| formula | case | functional | remark | thermodynamic transition level ε(-3/-4) relative to the 4H-SiC valence band maximum [eV] |
|---|---|---|---|---|
| a Si vacancy near the interface of SiO2 on 4H-SiC(11-20) | 6.8 Å into the 4H-SiC from interface 2, at a site bonded to 4 C | DFT-r2SCAN | one site in one model; one charge is only metastable; the same calculation in HSE06 missed its lab check | 2.85 |